DFT results

* Si dangling bond (backed by one Ge, one O and one Si) with added F near the interface of SiO2 on Si0.5Ge0.5(001) strained to Si, at a depth of 0.7 Å in the Si0.5Ge0.5 from interface 2: HISS (remark: one site in one model; the site was built around H, so may be tight; a lower structure may be missing; not checked against measurements) binding energy of F relative to a free F atom (positive if bound), charge state 0 before and after binding 5.71 eV, binding energy of F in the p-type limit (EF at the Si0.5Ge0.5 VBM, free-atom reference, positive if bound) 5.50 eV, binding energy relative to an isolated F atom with the Fermi level at midgap of Si0.5Ge0.5 (positive = bound) 5.71 eV, Eb vs. free F atom (EF = Ec of Si0.5Ge0.5, > 0 if bound) 5.71 eV
* O vacancy with added F near the interface of SiO2 on the polar faces of Al0.25Ga0.75N, 1.0 Å into amorphous SiO2 from interface 1 (metal-polar Al0.25Ga0.75N(0001)/SiO2): HISS (remark: one site in one model; includes a wider rearrangement of the stack; not checked against measurements) binding energy of F in the p-type limit (EF at the Al0.25Ga0.75N VBM, free-atom reference, positive if bound) 4.32 eV, binding energy relative to an isolated F atom with the Fermi level at midgap of Al0.25Ga0.75N (positive = bound) 6.62 eV
* a Ga dangling bond (backed by two As and one O) with added F near the interface of Al2O3 on Ga-terminated GaAs(001), 0.7 Å into the GaAs from interface 1, the upper cation-terminated (001) face of GaAs against Al2O3: HISS (remark: one site in one model; the site was built around H, so may be tight; a lower structure may be missing; the passivant also bonds to other atoms; not checked against measurements) binding energy of F relative to a free F atom (positive if bound), charge state 0 before and after binding 5.93 eV, binding energy of F in the p-type limit (EF at the GaAs VBM, free-atom reference, positive if bound) 4.53 eV, binding energy relative to an isolated F atom with the Fermi level at midgap of GaAs (positive = bound) 5.34 eV, Eb vs. free F atom (EF = Ec of GaAs, > 0 if bound) 5.56 eV
* Ga dangling bond with N_3 back-bonding and an added F, near the Si3N4/Al0.25Ga0.75N interface on the polar faces, interface 1: metal-face Al0.25Ga0.75N(0001)/Si3N4, 0.6 Å into Al0.25Ga0.75N: HISS (remark: one site in one model; the site was built around H, so may be tight; a lower structure may be missing; the passivant also bonds to other atoms; not checked against measurements) binding energy of F relative to a free F atom (positive if bound), charge state 0 before and after binding 6.32 eV, binding energy relative to an isolated F atom with the Fermi level at midgap of Al0.25Ga0.75N (positive = bound) 5.24 eV
* Si dangling bond (backed by three Si) with added F near the interface of HfO2/SiO2 on Si(001) (model 2), interface 1 (SiO2 on the upper Si(001) face), 0.8 Å into the Si: HSE06 hybrid DFT (remark: one site in one model; the site was built around H, so may be tight; a lower structure may be missing; not checked against measurements) binding energy of F relative to a free F atom (positive if bound), charge state 0 before and after binding 5.69 eV, binding energy referenced to a single F atom in vacuum (p-type limit with EF at the Si VBM, positive for exothermic binding) 5.64 eV, binding energy relative to an isolated F atom with the Fermi level at Si midgap (positive = bound) 5.69 eV, energy gained on binding a free fluorine atom when the Fermi level lies at the conduction band minimum of silicon 5.37 eV
* C substituting for O, with F added, near the a-HfO2/a-InGaZnO4 interface, within non-crystalline InGaZnO4, 0.9 Å from interface no. 1: HSE06 hybrid DFT (remark: one site in one model; includes a wider rearrangement of the stack; not checked against measurements) binding energy of F relative to a free F atom (positive if bound), charge state +2 before and after binding 2.60 eV, binding energy of F relative to a free F atom (positive if bound), charge state +1 before and after binding 4.45 eV, binding energy of F relative to a free F atom (positive if bound), charge state 0 before and after binding 2.67 eV
* an O vacancy with added F near the interface of SiO2 on the polar faces of GaN, 1.2 Å into the amorphous SiO2 from interface 1, the Ga face, (0001), of GaN against SiO2: HSE06 hybrid DFT (remark: one site in one model; not checked against measurements) binding energy of F relative to a free F atom (positive if bound), charge state +1 before and after binding 6.49 eV, binding energy of F relative to a free F atom (positive if bound), charge state 0 before and after binding 5.43 eV, binding energy of F in the p-type limit (EF at the GaN VBM, free-atom reference, positive if bound) 3.88 eV, binding energy relative to an isolated F atom with the Fermi level at midgap of GaN (positive = bound) 5.48 eV
* an As vacancy with added F near the interface of Al2O3 on cation-terminated In0.5Ga0.5As(001), 7.9 Å into the In0.5Ga0.5As from interface 1, the upper cation-terminated (001) face of In0.5Ga0.5As against Al2O3: HSE06 hybrid DFT (remark: one site in one model; not checked against measurements) binding energy of F relative to a free F atom (positive if bound), charge state +1 before and after binding 4.20 eV, binding energy of F relative to a free F atom (positive if bound), charge state 0 before and after binding 4.99 eV, binding energy of F in the p-type limit (EF at the In0.5Ga0.5As VBM, free-atom reference, positive if bound) 4.79 eV, binding energy relative to an isolated F atom with the Fermi level at midgap of In0.5Ga0.5As (positive = bound) 4.53 eV, Eb vs. free F atom (EF = Ec of In0.5Ga0.5As, > 0 if bound) 4.75 eV
* As vacancy with added F near the Al2O3/In-terminated InAs(001) interface, 2.0 Å inside InAs from interface 1, the cation-terminated top InAs (001) surface capped by Al2O3: HSE06 hybrid DFT (remark: one site in one model; includes a wider rearrangement of the stack; the defect moves or rebonds away from this site; not checked against measurements) binding energy of F relative to a free F atom (positive if bound), charge state 0 before and after binding 4.22 eV
* •In≡P2O dangling bond with an added F, near the HfO2/InP(001) interface with In termination, 1.0 Å from interface 2 on the InP side, bottom cation-terminated InP(001) surface in contact with HfO2: r2SCAN meta-GGA (remark: one site in one model; the site was built around H, so may be tight; a lower structure may be missing; not checked against measurements) binding energy relative to an isolated F atom with the Fermi level at midgap of InP (positive = bound) 4.15 eV, Eb vs. free F atom (EF = Ec of InP, > 0 if bound) 4.65 eV
* V_O+F near the SiO2/4H-SiC polar-face interfaces, 2.6 Å into the amorphous SiO2 from interface 1, the Si face (0001) of 4H-SiC against SiO2: HSE06 hybrid DFT (remark: one site in one model; the passivant doesn't stay bonded at the defect; not checked against measurements) energy gain on capture of a neutral F atom from vacuum (Fermi level at the 4H-SiC conduction-band minimum, positive if exothermic) 5.39 eV
* •N≡Ga3 dangling bond with an added F, near the interface of Si3N4 on polar-face GaN, Si3N4/GaN interface 2, nitrogen-polar (000-1) orientation of the GaN, 1.0 Å into the GaN: HISS (remark: one site in one model; the site was built around H, so may be tight; a lower structure may be missing; a nearby site is lower; a lower state of another sort isn't counted; not checked against measurements) binding energy of F relative to a free F atom (positive if bound), charge state 0 before and after binding 1.99 eV, binding energy of F in the p-type limit (EF at the GaN VBM, free-atom reference, positive if bound) 1.99 eV
* O vacancy with added F near the amorphous HfO2/amorphous SiO2 interface (model 2), within non-crystalline HfO2, 0.3 Å from interface no. 1: HISS (remark: one site in one model; not checked against measurements) binding energy of F relative to a free F atom (positive if bound), charge state +1 before and after binding 6.97 eV, Eb(F) at EF = EC of a-HfO2 (vs. free F atom, Eb > 0 means bound) 3.88 eV
* O vacancy complexed with added fluorine near the interface of a Si4O5N2 film with its Si(001) substrate, within non-crystalline Si4O5N2, 1.5 Å from interface no. 1: HISS (remark: one site in one model; the passivant doesn't stay bonded at the defect; not checked against measurements) energy gained on binding a free fluorine atom when the Fermi level lies at the conduction band minimum of silicon 4.54 eV
* an N dangling bond (backed by three Ga) with added F near the interface of Al2O3 on GaN(0001), 1.3 Å into the GaN from interface 2, the N face, (000-1), of GaN against Al2O3: r2SCAN meta-GGA (remark: one site in one model; the site was built around H, so may be tight; a lower structure may be missing; the passivant doesn't stay bonded at the defect; the defect moves or rebonds away from this site; its depth differs with its charge; not checked against measurements) Eb vs. free F atom (EF = Ec of GaN, > 0 if bound) 3.59 eV
* a Ge dangling bond (backed by two Ge and one Si) with added F near the interface of SiO2 on relaxed Si0.25Ge0.75(001), 0.5 Å into the Si0.25Ge0.75 from interface 2: HSE06 hybrid DFT (remark: one site in one model; the site was built around H, so may be tight; a lower structure may be missing; not checked against measurements) binding energy of F relative to a free F atom (positive if bound), charge state 0 before and after binding 4.80 eV, binding energy of F in the p-type limit (EF at the Si0.25Ge0.75 VBM, free-atom reference, positive if bound) 4.80 eV, binding energy relative to an isolated F atom with the Fermi level at midgap of Si0.25Ge0.75 (positive = bound) 4.40 eV, Eb vs. free F atom (EF = Ec of Si0.25Ge0.75, > 0 if bound) 3.98 eV
* •N≡Ga3 dangling bond with an added F, near the interface of Al2SiO5 on GaN(0001), Al2SiO5/GaN interface 2, nitrogen-polar (000-1) orientation of the GaN, 1.2 Å into the GaN: HSE06 hybrid DFT (remark: one site in one model; the site was built around H, so may be tight; a lower structure may be missing; not checked against measurements) binding energy of F relative to a free F atom (positive if bound), charge state 0 before and after binding 2.53 eV
* O vacancy with added F near the interface of SiO2 on Si0.75Ge0.25(001) strained to Si, within non-crystalline SiO2, 0.4 Å from interface no. 1: r2SCAN meta-GGA (remark: one site in one model; its depth differs with its charge; not checked against measurements) binding energy of F relative to a free F atom (positive if bound), charge state 0 before and after binding 4.33 eV, binding energy relative to an isolated F atom with the Fermi level at midgap of Si0.75Ge0.25 (positive = bound) 4.33 eV, Eb vs. free F atom (EF = Ec of Si0.75Ge0.25, > 0 if bound) 4.33 eV
* near-interfacial C DB (three back bonds to Si) with added F in a stack of Al2O3 on (0001)-face 4H-SiC, distance from interface 2 1.0 Å, within 4H-SiC, (000-1) C-face in contact with Al2O3: r2SCAN meta-GGA (remark: one site in one model; the site was built around H, so may be tight; a lower structure may be missing; involves a charge that breaks a bond of the interface's own; not checked against measurements) binding energy relative to an isolated F atom with the Fermi level at midgap of 4H-SiC (positive = bound) 5.47 eV